In4NP3 [P3m1] / r2SCAN / a-axis length: 4.020 Å / length of lattice vector c: 13.19 Å / D_calc: 5.093 g/cc / mean nearest-neighbour distance: 2.406 Å